- RuSi (Pm-3m), Ag on Ru's site: r2SCAN Ag Bader charge -0.24 e, magnetic moment on the Ag atom 0 μ_B, relaxation volume ΔV_rel 6.6 Å^3, shortest silver-silicon distance 2.62 Å, shortest silver-ruthenium distance 2.91 Å
- Rh (Fm-3m), cleavage through a sheet of Ag on Rh sites in the (111) plane, 4.0 Ag per nm² or 1 per 4 primitive cells of the plane, neutral cell, cut between atomic planes 2.19 Å apart, with Ag in the crystal before cleaving: r2SCAN (remark: r2SCAN probably overstates the clean faces' magnetism) Ag Bader charge 0.10 e, shortest silver-rhodium distance 2.687 Å, length increase ΔL perpendicular to the sheet 0.08 Å